| formula | space group | case | functional | remark | result |
|---|---|---|---|---|---|
| CdFe2Se4 | I-4 | transition: Curie | r2SCAN linear response, Monte Carlo | - | TC from linear-response Jij 844 K |
| BaCuSn3 | I4mm | - | DFT (r2SCAN) | - | net spin moment 0.0 μ_B/atom |
| orthorhombic BaReO4Br | Pmn2_1 | - | DFT (r2SCAN) | - | ΔEf -2.3 eV atom⁻¹ |
| tetragonal BaIr2Ga2 | I4/mmm | no spin | DFT (r2SCAN) | - | shear modulus μ 46 GPa; elastic modulus 114 GPa |
| orthorhombic MgCd2MnTe4 | Pmn2_1 | - | r2SCAN+rVV10 | - | maximum magnetic moment on an individual atom 4.39 μB; net magnetization 0.00 T; energy by which FM order is favored over the best competing order -4 meV per magnetic atom |
| orthorhombic Rb2K2O(O2) | Cmmm | - | DFT (r2SCAN) | - | ΔEf -1.1 eV atom⁻¹ |
| cubic Li2AlSi | F-43m | - | DFT (PBE) | - | ΔEf -0.1 eV atom⁻¹ |
| rhombohedral LiCa3RuO6 | R-3c | - | DFT (r2SCAN) | - | ρ_calc 4.11 g/cm^3; energy relative to competing phases -31 meV per atom; E_coh 5.35 eV atom⁻¹ |
| triclinic Cs3CuBr2F3 | P-1 | - | DFT (r2SCAN) | the magnetic order is undecided | net spin moment 0.1 μ_B/atom |
| tetragonal Mg2RhH5 | I4mm | - | DFT (r2SCAN) | - | net spin moment 0.0 μ_B/atom |
| triclinic NaMnAsPO7 | P1 | - | r2SCAN+U | - | maximum magnetic moment on an individual atom 3.36 μB; net magnetization 0.00 T; energy by which FM order is favored over the best competing order -2 meV per magnetic atom |
| KNpIrH6 | P4/nmm | - | DFT (r2SCAN) | - | ρ_calc 7.01 g/cm^3; energy relative to competing phases 21 meV per atom; E_coh 3.42 eV atom⁻¹; density of states at the Fermi level 0.21 per eV per atom |